{"formula": "reaction ScCp2* → Sc(Cp)* + (Cp)* on Sc/Si-terminated ScSi(010) (axes c < a < b)", "xc": "r2SCAN+rVV10//rev-vdW-DF2", "remark": "this method puts whole depositions too far uphill", "ΔE_rxn (species adsorbed separately) [eV]": 0.82}
{"formula": "reaction MoH2(Cp)* → MoH(Cp)* + H* on Si-terminated Mo5Si3(110)", "xc": "optB88-vdW//rev-vdW-DF2", "remark": "this method puts whole depositions too far uphill", "ΔE_rxn (species adsorbed separately) [eV]": -0.34}
{"formula": "β-phase Si3N4(0001) at coverages of 6.0 NH2 nm⁻² and 6.0 NH nm⁻²", "case": "reaction N-Zr(NEtMe)3* + NH3 + NH3 → N-Zr(NH2)(NEtMe)2* + HNEtMe + NH3 (co-reactant's ligand exchange; following N-H* + Zr(NEtMe)4 → N-Zr(NEtMe)3* + HNEtMe; the grafted Zr is bonded to one NH and one NH2 of the surface), lateral cell size 1.50 nm²", "xc": "r2SCAN+rVV10", "remark": "not checked against measurements", "energy of the separated products relative to the separated reactants [eV]": 0.17, "final-state energy with the by-product desorbed, referenced to the isolated reactants (best site found) [eV]": -0.15, "energy of reaction with all products still adsorbed, relative to the isolated reactants [eV]": -0.40, "desorption energy of both gaseous products [eV]": 0.57}
{"formula": "conversion of adsorbed HCOOH to adsorbed CHOH plus adsorbed oxygen on Ru(10-15) covered beforehand by 1.2 DMPD per nm²", "case": "1.69 nm² cell, dmpd: 2,4-dimethylpentadienyl", "xc": "RPBE//rev-vdW-DF2", "remark": "not checked against measurements", "ΔE_rxn (species adsorbed separately) [eV]": -0.71}
{"formula": "the reaction Ti(N(CH3)2)2Cl2* + SiI3* → Ti(N(CH3)2)2Cl* + SiClI3* on Si/Ti-terminated Ti5Si3(0001)", "xc": "r2SCAN+rVV10//rev-vdW-DF2", "remark": "this method puts whole depositions too far uphill; run without spin, with rev-vdW-DF2's change with spin added; the program warned about an electronic state; an adsorbed state has a lower form, perhaps behind a barrier; a pose with a barely broken bond is lower", "ΔE_rxn (species adsorbed separately) [eV]": 2.41}
{"formula": "decomposition of surface-bound Al(CH2CHCH2)Cl2 to surface-bound AlCl2 and CH2CHCH2 on aluminum-terminated NiAl(100)", "xc": "r2SCAN+rVV10//rev-vdW-DF2", "remark": "this method puts whole depositions too far uphill", "ΔE_rxn (species adsorbed separately) [eV]": -0.20}
{"formula": "Si(111) whose top-layer Si atoms each carry one H", "case": "etch step (*Si)3Si(OH) + OH(g) → Si-O-Si, with the radical bridging the two atoms whose bond has parted (OH• breaking the Si-Si back bond), A = 1.15 nm² per surface cell", "xc": "rev-vdW-DF2//r2SCAN+rVV10", "remark": "not checked against measurements; its electronic state is in doubt", "energy change from the separated reactants to the product [eV]": -2.11}
{"formula": "amorphous InGaZnO4 with a surface OH density of 6.9 nm⁻²", "case": "reaction OH* + aniline → NHPh* + H2O (surface group's replacement), lateral cell size 1.16 nm²", "xc": "rev-vdW-DF2//r2SCAN+rVV10", "remark": "not checked against measurements; one patch of a glass that a learned potential made; other bonds change too", "energy of the separated products relative to the separated reactants [eV]": 0.33, "energy of desorption of the volatile reaction product [eV]": 0.93}
{"formula": "adsorbed COOH → adsorbed CO2 + adsorbed H on η2-CuAl(001) with Al/Cu termination, lattice axes labelled so that b < c < a", "xc": "RPBE//rev-vdW-DF2", "remark": "not checked against measurements", "ΔE_rxn (species adsorbed separately) [eV]": -0.31}
{"formula": "bare siloxane-terminated α-quartz SiO2(0001)", "case": "reaction Ta(NMe2)5 → Ta(NMe2)4* + NMe2* (dissociative adsorption), lateral cell size 1.44 nm²", "xc": "r2SCAN+rVV10", "remark": "not checked against measurements; another bond may react more easily; may be largely strain", "relative energy of the product (non-interacting reactants taken as zero) [eV]": 2.75}
{"formula": "decomposition of surface-bound AlH(CH2CHCH2) to surface-bound AlH and CH2CHCH2 on aluminum-terminated Ni2Al3(10-11)", "xc": "optB88-vdW//rev-vdW-DF2", "remark": "this method puts whole depositions too far uphill", "ΔE_rxn (species adsorbed separately) [eV]": -0.38}
{"formula": "amorphous GeS2", "case": "reaction Ge-S + H2S → Ge-SH + H-S of one molecule with one Ge-S bond, at one 2.14 Å bond picked for a low transition state, with the attacked Ge bonded to 3 S, and the leaving S to 2 Ge at an angle of 100° to the bond", "xc": "r2SCAN+rVV10", "remark": "this method missed its lab check on reaction energies; a learned potential made the glass; the attacked bond doesn't fully break", "energy of the product minus that of the free molecule plus the empty glass [eV]": -0.91}
{"formula": "CHCCH(O)CHCCH* + O* -> CHCCHCH(O)CC* + OH* on Rh (100)", "xc": "r2SCAN+rVV10//rev-vdW-DF2", "remark": "not checked against measurements", "ΔE_rxn (species adsorbed separately) [eV]": 0.16}
{"formula": "decomposition of adsorbed SiHBr2 to adsorbed SiHBr and adsorbed Br on the silicon-terminated (10-11) face of hexagonal MoSi2", "xc": "rev-vdW-DF2", "remark": "not checked against measurements; the surface itself rearranges; a bond is so stretched that an adsorbate may be little more than its pieces", "ΔE_rxn (species adsorbed separately) [eV]": -0.54}
{"formula": "Zn(C2H5)* dissociation into Zn* and C2H5* on Pt(111)", "xc": "optB88-vdW//rev-vdW-DF2", "remark": "this method puts whole depositions too far uphill", "ΔE_rxn (species adsorbed separately) [eV]": -0.32}
{"formula": "clean α-Al2O3(1-102) surface", "case": "etch step *OH + *OH → *O + H2O(g) (H2O forming from OH and a neighbouring OH; once the site has reacted with 2 HF), 1.22 nm² slab model", "xc": "rev-vdW-DF2//r2SCAN+rVV10", "remark": "not checked against measurements; the initial surface may have a lower form; the product is barely a minimum", "reaction energy to the pre-desorption adsorbed state [eV]": 1.53}
{"formula": "bare zinc-blende ZnS(110)", "case": "etch step (*F)(*S)(*SH)ZnF → the surface without it + ZnF2(g) (ZnF2 leaving; once the site has reacted with 2 HF), 1.22 nm² cell", "xc": "rev-vdW-DF2//r2SCAN+rVV10", "remark": "not checked against measurements", "ΔE to the separated products [eV]": 1.23}
{"formula": "the reaction CHCHCCCHCHC* → CCHCHCC* + C2H2* on Ir(100)", "xc": "r2SCAN+rVV10//rev-vdW-DF2", "remark": "not checked against measurements", "ΔE_rxn (species adsorbed separately) [eV]": -0.14}
{"formula": "reaction H2* → 2 H* on Al-terminated γ-TiAl(110) precovered with 10.2 CH3 per nm²", "case": "lateral cell area: 1.37 nm²", "xc": "rev-vdW-DF2", "remark": "not checked against measurements; the surface itself rearranges; the layer rearranges into a lower form than its reference; the layer has a lower arrangement that the search missed; may include a further rebuilding of the surface", "ΔE_rxn (species adsorbed separately) [eV]": -1.46}
{"formula": "hydrogenated amorphous carbon (a-C:H, 36 at.% H, C96H54 cell)", "case": "reaction C=C + HCl → C(Cl)-CH of one molecule with one C=C bond, at one 1.34 Å bond picked for a low transition state, with the attacked C bonded to 3 C, and the double bond's other C to 1 H and 2 C at angles of 119° and 126° to the bond", "xc": "r2SCAN+rVV10", "remark": "this method missed its lab check on reaction energies; the glass is a bond-switching model", "energy of the product minus that of the free molecule plus the empty glass [eV]": -0.57}
{"formula": "GaN(0001):Cl (3 Cl per 4 top Ga)", "case": "etch step *GaCl2 + *N + HF(g) + H2O(g) → *GaCl2-F + *N-H + H2O(g), where F is shared with Ga (HF splitting its H-F bond over GaCl2 and N, with H2O as the proton's relay), A = 1.05 nm² per surface cell", "xc": "RPBE//r2SCAN+rVV10", "remark": "not checked against measurements; other bonds change too; the polar slab has an unscreened field; the product isn't quite the equation's", "net reaction energy including product desorption, relative to the separated reactants [eV]": 1.20, "energy of the adsorbed products relative to the separated reactants, before desorption [eV]": 1.05, "energy to desorb the gaseous product [eV]": 0.16}
{"formula": "H2* → 2 H* on EtCp-precovered Mo(110) (2.3 EtCp/nm²)", "case": "lateral cell area: 1.75 nm²", "xc": "optB88-vdW//rev-vdW-DF2", "remark": "not checked against measurements; an adsorbed state may be short-lived; it may split as it lands", "ΔE_rxn (species adsorbed separately) [eV]": -1.23}
{"formula": "non-crystalline silicon oxycarbide containing 9 atom % C but no H (simulation cell Si42C10O64)", "case": "reaction Si-C + HBr → Si-Br + H-C of one molecule with one Si-C bond, one site selected for low TS energy, d(Si–C) = 1.97 Å, attacked Si with 2 O and 2 C neighbors, leaving C with 4 Si, ∠Si–C–Si = 84°, 104°, 129° from the attacked bond", "xc": "PBE0-D3(BJ) on r2SCAN+rVV10 geometries", "remark": "the same calculation in r2SCAN+rVV10 missed its lab check on reaction energies; the glass is a bond-switching model", "energy of the product minus that of the free molecule plus the empty glass [eV]": 0.36}
{"formula": "CCCC(CF3)O* → CCCC(CF2)O* + F* on Al/Cu-terminated θ-CuAl2(101)", "xc": "RPBE//rev-vdW-DF2", "remark": "not checked against measurements; the surface itself rearranges", "ΔE_rxn (species adsorbed separately) [eV]": -1.10}